Computed values

DFT (r2SCAN) run on I₂LiRb in Pna2₁ finished: electronic permittivity by r2SCAN = 2.83
DFT (r2SCAN) run on Al₄GaO₂₀Sb₅ in C2/m finished: electronic permittivity by r2SCAN = 3.76